Simulation summary

Hg<sub>2</sub>As<sub>3</sub>Br (No. 15) / DFT (LDA) (remark: doubtful: it includes the strain energy of another functional's geometry) / formation energy -0.19 eV per atom